formula & space group & system & theory & result \\
\hline
CrFePt2 & C2/m & - & r²SCAN & density of states within about 0.4 eV of the Fermi energy 0.984 states/eV per atom; spin polarization near the Fermi level 9.28 %; largest atomic spin magnetic moment 3.164 μB \\
In₂Al₄N₃As₃ & P3m1, trigonal & +4.5% [0001]/[11̄00] shear strain & WC & density of states within about 0.4 eV of the Fermi energy 0.097 states/eV per atom \\
Hf₄MoGa & P4/mcc, tetragonal & - & HISS+SOC & density of states within about 0.4 eV of the Fermi energy 0.702 states/eV per atom \\
Ba₃Tl₂O₆ & I4/mmm, tetragonal & using the Ba₃In₂O₆ cell parameters & LDA & density of states within about 0.4 eV of the Fermi energy 0.070 states/eV per atom \\
NbPt4Se8Te2 & P3m1 & +2.4% biaxial strain in the (0001) plane & optB88-vdW & density of states within about 0.4 eV of the Fermi energy 0.368 states/eV per atom \\
V₂CrRh₉ & P4/mmm, tetragonal & - & HSE06 & density of states within about 0.4 eV of the Fermi energy 0.629 states/eV per atom; spin polarization near the Fermi level 8.00 %; largest atomic spin magnetic moment 3.431 μB \\
Ni₅Al₆ & Immm, orthorhombic & +1% isotropic strain within the (001) plane & MVS & density of states within about 0.4 eV of the Fermi energy 0.394 states/eV per atom \\
Cd₂GeSe₄ & Aem2, orthorhombic & - & PBEsol+D3(BJ) & density of states within about 0.4 eV of the Fermi energy 0.104 states/eV per atom \\